First-principles data

the transition state in the aqueous oxidation of the Si-Si bond of SiH2(SiH3)-SiH3 (a cluster model of silicon) by H2SO5, 3 further explicit waters, etchant at 1 mol/L, its parts already together, one-step oxidation; at this point: 2 Si-O bonds form, Si-Si breaks, O-O breaks and 2 H transfers
functional: B3LYP-D4/C-PCM
angle between the forming bond and the bond to the leaving group: 43 degrees